sphalerite-type zinc telluride(110) surface, d_slab = 12.7 Å by GGA-PBE -> electron affinity (EA) 2.84 eV; vs observed: ZnTe (zincblende, F-43m): electron affinity 3.53 eV
TaVO5(010) surface (P21/m), d_slab = 5.6 Å by PBE+U -> electron affinity (EA) 4.40 eV
Pd2TeSe3, 2D sheet by GGA-PBE (remark: doubtful) -> electron affinity (EA) 4.01 eV
Sn2SSe (Pmc21), sheet, 3 layers by LDA (remark: doubtful) -> electron affinity (EA) 3.96 eV
Ge4Si(100) surface (C2/m), 5.7 Å layer with hydrogen surface passivation by HSE06@PBE -> electron affinity (EA) 3.05 eV
LiNbO3-type lithium metatantalate(11-20) surface, d_slab = 10.3 Å by HSE06@PBE -> electron affinity (EA) 2.66 eV
Mg2ZnO3 (C2/m), (001) surface, 11.3 Å film by GGA-PBEsol -> electron affinity (EA) 3.67 eV
Hf6Te5SeS6, sheet by HSEsol -> electron affinity (EA) 4.83 eV
Pt4SSe7, sheet by r²SCAN (remark: doubtful) -> electron affinity (EA) 4.39 eV
wurtzite SiGe (P63mc), (10-10) surface, 6.8 Å film, hydrogen-capped by PBE0@PBE -> electron affinity (EA) 2.95 eV
Sr2HfSnO6(100) surface (I4/m), d_slab = 11.5 Å by GGA-PBE -> electron affinity (EA) 3.33 eV
bulk Janus 3R-MoSSe, 2D sheet, 2 monolayers by TPSS (remark: doubtful) -> electron affinity (EA) 3.78 eV